Calculated properties

Task: estimate the PBEsol result for Zr2TaRuO8 (space group Imm2).
Answer: volume 11.9 Å³ per atom

Task: estimate the vdW-DF-cx result for ScInAl2O6 (space group R3).
Answer: volume 10.5 Å³ per atom

Task: estimate the MACE-MPA-0 (machine-learned potential) result for FeCo3 (space group C2/c).
Answer: volume 11.2 Å³ per atom

Q: What does r2SCAN give for Ga2LaYO6 (space group R32)?
A: The volume is 11.4 Å³ per atom.

Task: estimate the PET-OMat-S (machine-learned potential) result for CsBa3 (space group Fm-3m).
Answer: volume 72.1 Å³ per atom

Q: What does PBEsol give for Ti4V4Mn4Fe3Co (space group I4mm)?
A: The volume is 11.9 Å³ per atom.

Q: What does Stillinger-Weber (force field) give for Cd5Hg3SSeTe6 (space group P1)?
A: The volume is 31.8 Å³ per atom.

Q: What does CHGNet 0.3.0 (machine-learned potential) give for HfTaN2 (space group P-6m2)?
A: The volume is 11.1 Å³ per atom.

Task: estimate the r2SCAN result for ScInN2 (space group C2/m).
Answer: volume 12.1 Å³ per atom

Task: estimate the rev-vdW-DF2 result for WMoTe4 (space group Pmn21).
Answer: volume 25.9 Å³ per atom

Q: What does PBEsol give for InGaC3N6 (space group R3c)?
A: The volume is 12.7 Å³ per atom.

Task: estimate the r2SCAN result for CsKAgSbCl6 (space group F-43m).
Answer: volume 30.2 Å³ per atom